DFT results

Ni₁₂Zn₃GaN₃ [R3̄m, no. 166] by a calculation of the electrons' pair interaction (RPA screening on LDA's bands, with Morel-Anderson retardation) → μ* (ħω_ph = 25 meV) 0.15